{"formula": "product complex of the gas-phase protolysis Rh(EtCp)(chd) + HI → Rh(chd)I + EtCpH", "case": "singlet; EtCpH: 1-ethylcyclopentadiene, chd: 1,3-cyclohexadiene", "xc": "ωB97X-D3(BJ)", "S − S(separated reactants) at 298 K and 1 bar [J/(mol K)]": -162.3, "overall charge on the first reactant's atoms by Hirshfeld (stockholder) partitioning [e]": 0.27}
{"formula": "V_O in amorphous Ga-Zn-O (Ga:Zn = 2:1 at. ratio)", "case": "168-atom sample no. 4", "xc": "HISS + transition-state theory with r²SCAN prefactors", "remark": "a learned potential made the glass; not checked against measurements", "log10(D [cm²/s]) (q = +2, T = 100 °C)": -23.1, "log10(D [cm²/s]) (q = +2, T = 200 °C)": -18.6, "log10(D [cm²/s]) (q = +2, T = 300 °C)": -15.6, "log10(D [cm²/s]) (q = +2, T = 400 °C)": -13.5}
{"formula": "first transition state in the aqueous cleavage of the Si-O bond of SiF-O at a bridgehead of the cage Si(OSiH2O)3SiH (a cluster model of SiO2) by H3PO4", "case": "3 further explicit waters, etchant at 1 mol/L, associative path; at this point: Si-O forms", "xc": "B3LYP-D4/C-PCM", "distance between the central Si and the leaving O [Å]": 1.650, "imaginary-mode frequency ν_i (magnitude) [cm-1]": 102, "incipient Si–O bond length [Å]": 2.183, "entering group–reaction centre–leaving group angle [°]": 83}
{"formula": "amorphous oxide with a metal composition of In:Ga:Zn = 3:2:1", "case": "O atom (neighbours Ga at 1.93 Å (which has 5 O), Ga at 1.95 Å (5 O), In at 2.27 Å (6 O), In at 2.47 Å (6 O)), defect-free, quenched sample 7, 1 eV broadening, energy scale calibrated to ZnO's measured peak", "xc": "r²SCAN with half a core hole", "remark": "such values missed their lab check; a learned potential made the glass", "photon energy at which the O K-edge absorption cross section first reaches 0.25 Mb [eV]": 531.69, "O K-edge XAS centroid (528–548 eV) [eV]": 538.88, "position of the 1st of 3 absorption peaks at the O K edge [eV]": 533.6, "hν at the 2nd of 3 O K-edge absorption maxima [eV]": 538.1, "O K-edge photoabsorption peak location (no. 3 of 3) [eV]": 542.0}
{"formula": "O vacancy near the Si4O5N2-on-Si(001) interface after H addition to the defect", "case": "1.5 Å into the amorphous Si4O5N2 from interface 1", "xc": "r²SCAN", "remark": "one site in one model; the passivant doesn't stay bonded at the defect; its rebonding leaves an atom further out short of a bond; not checked against measurements", "energy required to remove the H atom to a free neutral atom at fixed defect charge 0 [eV]": 1.31}
{"formula": "gaseous Ti(NCO)(NMe2)3", "case": "name: tris(dimethylamido)(isocyanato)titanium", "xc": "ωB97M-V//ωB97X-D3(BJ)", "nitrogen 2p content of the orbital vacated by vertical electron removal [%]": 66, "hydrogen 1s content of the orbital vacated by vertical electron removal [%]": 16, "titanium 3d content of the orbital vacated by vertical electron removal [%]": 12, "root-mean-square radius of the orbital emptied on vertical ionisation [Å]": 1.6}
{"formula": "reaction (Cp)* → cyclo[CCHCHCHCH]* + H* on Si-terminated NiSi2(111) precovered with 5.2 CH3 per nm²", "case": "1.15 nm² cell", "xc": "optB88-vdW//rev-vdW-DF2", "remark": "the same calculation in rev-vdW-DF2 missed its lab check on clean surfaces' barriers", "activation energy from the adsorbed reactant [eV]": 1.40, "reverse reaction barrier with respect to separately adsorbed products [eV]": 1.28, "E_TS(covered) − E_TS(clean), both relative to the gas phase [eV]": 0.54}
{"formula": "the reaction Al(iPr-amd)(C2H5)* → Al(C2H5)* + iPr-amd* on Al/Cu-terminated η2-CuAl(001) (axes b < c < a)", "case": "iPr-amd: N,N'-diisopropylacetamidinate", "xc": "rev-vdW-DF2", "remark": "a much lower path may exist", "d_TS(Al-N), breaking bond [Å]": 2.71, "ν‡ (magnitude of the imaginary frequency, fixed slab) [cm-1]": 45, "net charge on the adsorbate at the saddle point (Bader partitioning) [e]": -0.42, "ZPE(TS) − ZPE(reactant state) [eV]": 0.00}
{"formula": "a single Al adatom on Ag(111) under 1.5% of biaxial compression", "xc": "RPBE", "remark": "the same calculation in r2SCAN+rVV10 missed its lab check on metal adatoms", "E_ads (vs. isolated atom, negative = bound) [eV]": -2.002}
{"formula": "4-layer GaS with stacking sequence AbbA-BccB-CaaC-BccB", "case": "sites lettered from the bottom, anions in capitals", "xc": "HSE06-D3(BJ) on r²SCAN+rVV10 geometries", "remark": "not checked against measurements", "potential step (top vacuum minus bottom vacuum) [mV]": -7.0, "2D polarization P_z (+z upward, normal to the layers) [pC/m]": -0.062}
{"formula": "zincblende SeZn", "case": "Ga_Zn center, charge +1, no free-carrier scattering, 1e20 defects/cm³", "xc": "HSE06 (partly with r²SCAN force constants) + T-matrix and Boltzmann transport", "remark": "the same calculation in r2SCAN missed its lab check on dopants that give free carriers; the defect's scattering is probably a little low", "⟨τ_ph-def⁻¹⟩ at 0.5 THz (IFC perturbation only) [ns⁻¹]": 0.0073, "⟨τ_ph-def⁻¹⟩ at 1 THz (IFC perturbation only) [ns⁻¹]": 0.12, "⟨τ_ph-def⁻¹⟩ at 1.5 THz (IFC perturbation only) [ns⁻¹]": 1.3, "⟨τ_ph-def⁻¹⟩ at 2 THz (IFC perturbation only) [ns⁻¹]": 14, "⟨τ_ph-def⁻¹⟩ at 3 THz (IFC perturbation only) [ns⁻¹]": 29}
{"formula": "the aqueous cleavage of the Si-O bond of Si(OSiH3)F2-OSiH3 (a cluster model of SiO2) by water", "case": "6 further explicit waters, in pure water, associative path", "xc": "ωB97M-V/SMD//B3LYP-D4", "remark": "this method missed its lab check", "Gibbs free energy of the reactant complex relative to the separated reactants at 25 °C [kJ/mol]": 25.4, "free energy of the Si–O bond-forming transition state TS1 relative to the isolated reactants at 25 °C [kJ/mol]": 37.9, "ΔG of the first intermediate (adduct) vs. separated reactants at 25 °C [kJ/mol]": 24.3, "relative free energy at 25 °C of the adduct formed as the second intermediate, with the sum of the isolated reactants set to zero [kJ/mol]": 22.4, "Gibbs free energy of TS3 (Si-O bond cleavage and H transfer) relative to the separated reactants at 25 °C [kJ/mol]": 43.3, "free energy of the product complex with respect to the isolated reactants at 25 °C [kJ/mol]": 29.7}